Computed values

Compound, Space group, System, Functional, Remark, Result
YSeF, P63/mmc, "(10-10) surface, 10.5 Å film", DFT-HSE06, -, mean distance to the nearest neighbour 2.443 Å; distance between the film's outermost nuclei 10.68 Å; shortest distance between two atoms 1.971 Å
Sc2BiSe, R3m, -, DFT-HSE06, -, computed band gap 0.00 eV
Ga3AlB4N8, P3m1, "Hg incorporated on the B sublattice (Hg_B) (site 1 of 4), dopant: Hg, 25%", DFT-HSE06, "doubtful: the k-mesh, or the interpolation on it, may be too coarse", net spin moment of the cell 0.375 μB; largest spin moment on one atom 0.323 μB
MgLaCu2Al, I-4m2, "Zr incorporated on the La sublattice (Zr_La), 1/5 substitution", DFT-HSE06, -, density of states within about 0.4 eV of the Fermi level 0.570 states/eV per atom
Zn6S2Se3Te, Cm, "Br incorporated on the Se sublattice (Br_Se) (site 2 of 3), 1/9 substitution", DFT-r2SCAN, doubtful, substitution energy 1.88 eV
Mg2PtSn, P63/mmc, -, DFT-PBEsol, -, bulk modulus 92 GPa
Zr4CuC2, Cmcm, "neutral B in an interstitial position (B_i), 28-atom host supercell", MS1, -, density of states within about 0.4 eV of the Fermi level 0.567 states/eV per atom
MnZnSnSe4, Imma, "neutral Sn-on-Se antisite (next to 2 Mn, 1 Sn and 1 Zn), 28-atom cell, from the pure elements", DFT-r2SCAN, -, defect formation energy 2.07 eV
Ti4AgAu3Zn8, I4/mmm, -, MACE-MPA-0 (machine-learned potential), -, volume 16.1 Å³ per atom
K2HfPoO6, Fm-3m, "Ta incorporated on the Hf sublattice (Ta_Hf), 1/4 substitution", DFT-PBEsol, -, substitution energy 0.27 eV
MgTi4Rh5, P4/mmm, "(110) surface plane, d_slab = 8.8 Å", optB88-vdW, -, work function 4.05 eV
Ga4Si2TeSe, I-4, -, PET-OMAD-S (machine-learned potential), -, energy of formation -0.17 eV per atom